Task: estimate the EV93 result for a (010) slab of Rb2Li2PbO4 [#12] (film thickness 6.9 Å).
Answer: calculated smallest direct gap 0.853 eV

Task: estimate the HSE06 result for the (11-20) surface of Zr3N4 [R-3m] (5.1 Å film).
Answer: calculated smallest direct gap 1.543 eV
Experimentally, bulk Zr3N4 (cubic (c-Zr3N4), I-43d) has a band gap of 1.6 eV.

Task: estimate the HSE06 result for a (010) slab of InGaBP3 [#8] (film thickness 5.5 Å).
Answer: calculated smallest direct gap 1.294 eV

Q: What does HISS+SOC give for a (100) slab of CdZn4Te5 [#82] (film thickness 9.7 Å)?
A: The calculated smallest direct gap is 2.358 eV.

Q: What does TASK give for a (11-20) slab of InAl2NAs2 [#156] (film thickness 5.8 Å)?
A: The calculated smallest direct gap is 1.571 eV.

Q: What does HSE06 give for a (100) slab of tetragonal Na3SbS4 (film thickness 10.6 Å)?
A: The calculated smallest direct gap is 3.296 eV.

Q: What does v2-sregTM give for the (101) surface of PdSe [P42/mmc] (9.5 Å film) (remark: doubtful: the gap is so narrow that the bands may be crossed or inverted)?
A: The calculated smallest direct gap is 0.323 eV.

Task: estimate the LDA result for CsBH4 [F-43m].
Answer: calculated smallest direct gap 6.019 eV